A neutral V_Mg center (site 2 of 2) in Mg2Au in Pnma, orthorhombic (calculated in a cell of 24 atoms) was studied in v2-sregTM, where its electronic DOS in a window of about ±0.4 eV centered on the Fermi energy equals 0.341 states/eV per atom.

Within PBEsol, Ti5TaIn4 (101) in P4/mmm, tetragonal (film thickness 11.7 Å) is found to have an electronic DOS in a window of about ±0.2 eV centered on the Fermi energy of 1.120 states/eV per atom.

Within PBEsol, the (101) surface of Ba5Mg4In4 in C2/m (14.1 Å film) is found to have a surface energy σ of 0.61 J/m2.

Hg substituting for In (next to 4 Ga and 8 In) in In6GaBi in P4/mmm (1 in 24) was studied in LDA (remark: doubtful: it includes the strain energy of another functional's geometry), where its ΔE_sub equals -0.20 eV.